{"compound": "m-HfO2", "system": "H interstitial adjacent to the O vacancy (H_i–V_O), lowest formation energy configuration for each q", "method": "HSE06 hybrid DFT", "remark": "the supercell may bias an open shell's anisotropy; not checked against measurements", "CTL (-1/-2) referenced to the valence band edge, cell volume changed hydrostatically by -1.5% [eV]": 5.494, "CTL (-1/-2) referenced to the valence band edge, cell volume changed hydrostatically by +1.5% [eV]": 5.421, "(-1/-2) charge transition level above the VBM at -2% biaxial strain in the (001) plane [eV]": 5.637, "(-1/-2) charge transition level above the VBM at +2% biaxial strain in the (001) plane [eV]": 5.296, "defect level E(-1/-2) − E_v, uniaxially stressed along [100] to -1% strain [eV]": 5.485, "defect level E(-1/-2) − E_v, uniaxially stressed along [100] to +1% strain [eV]": 5.411}
{"compound": "diamond cubic Si", "space_group": "Fd-3m", "system": "Sb on Si's site next to interstitial F, in its lowest form at each charge", "method": "HSE06 hybrid DFT", "remark": "the pair may not be bound", "CTL (+2/0) referenced to the valence band edge, cell volume changed hydrostatically by -1.5% [eV]": 0.171, "CTL (+2/0) referenced to the valence band edge, cell volume changed hydrostatically by +1.5% [eV]": 0.233, "defect level (+2/0) above E_v with -2% biaxial strain in the (001) plane, in the energetically preferred orientation [eV]": 0.064, "defect level (+2/0) above E_v with +2% biaxial strain in the (001) plane, in the energetically preferred orientation [eV]": 0.092, "thermodynamic transition level (+2/0) relative to the valence band maximum, uniaxial stress along [110] giving -1% strain, energetically preferred orientation [eV]": 0.138, "thermodynamic transition level (+2/0) relative to the valence band maximum, uniaxial stress along [110] giving +1% strain, energetically preferred orientation [eV]": 0.197}
{"compound": "4H-SiC", "space_group": "P63mc", "system": "B on C's site, in its lowest form at each charge", "method": "HSE06 hybrid DFT", "remark": "not checked against measurements", "CTL (+1/0) referenced to the valence band edge, cell volume changed hydrostatically by -1.5% [eV]": 0.180, "CTL (+1/0) referenced to the valence band edge, cell volume changed hydrostatically by +1.5% [eV]": 0.175, "(+1/0) charge transition level above the VBM at -2% biaxial strain in the (001) plane [eV]": 0.190, "thermodynamic transition level (+1/0) relative to the valence band maximum, uniaxial stress along [100] giving -1% strain, energetically preferred orientation [eV]": 0.068, "thermodynamic transition level (+1/0) relative to the valence band maximum, uniaxial stress along [100] giving +1% strain, energetically preferred orientation [eV]": 0.083}